First-principles data

PtSnSeS2 (space group C2/m) (-2.25% biaxial strain in the (010) plane, other dimensions held) was studied in optB88-vdW, where its energy relative to the unstrained structure equals 4.694 meV/atom and its average of the two in-plane principal stresses (tension taken as positive) equals -1.412 GPa.
Within r2SCAN, Na3HF2 (space group Immm) is found to have an electron effective mass of 0.71 m0.
Within HSE06, Ba2CaSnTe4 (space group P2/m) (on the lattice of Sr2CaSnTe4) is found to have a calculated lowest direct band-gap energy E_dir of 2.179 eV.
Within HSE06, BeZn₂CdSe₄ (space group P4̄2m, no. 111) (fixed BeZn₂CdS₄ cell) is found to have a calculated energy band gap of 3.07 eV.